First-principles data

Task: estimate the rev-vdW-DF2 result for the (001) surface of CoNi in Fd-3m (3.5 Å film).
Answer: density of states within about 0.2 eV of the Fermi level 1.356 states/eV per atom, spin polarisation near the Fermi level -75.16 % and largest spin moment on one atom 1.803 μB

Task: estimate the GGA-PBE result for VTaH (010) in #43 (9.1 Å film).
Answer: density of states within about 0.2 eV of the Fermi level 0.687 states/eV per atom

Task: estimate the WC result for a (10-10) film of PdTe2 (about 11 Å thick, with S for the outermost Te).
Answer: density of states within about 0.2 eV of the Fermi level 0.417 states/eV per atom

Task: estimate the GGA-PBEsol result for the (110) surface of Li2CaSi in P4/mmm (7.5 Å film) (remark: doubtful).
Answer: density of states within about 0.2 eV of the Fermi level 0.666 states/eV per atom

Q: What does r²SCAN give for Sn₄Cu (110) in #68 (5.6 Å film)?
A: The density of states within about 0.2 eV of the Fermi level is 0.373 states/eV per atom.

Q: What does GGA-PBE give for Ti₃WC₄ (112̄0) in #166 (6.1 Å film)?
A: The density of states within about 0.2 eV of the Fermi level is 0.408 states/eV per atom.

Q: What does PW91 give for CuAl (101) in #123 (10.7 Å film)?
A: The density of states within about 0.2 eV of the Fermi level is 0.240 states/eV per atom.

Q: What does GGA-PBEsol give for TiWAsP in Imm2?
A: The density of states within about 0.2 eV of the Fermi level is 0.256 states/eV per atom and the mean Fermi velocity is 2.936 10⁵ m/s.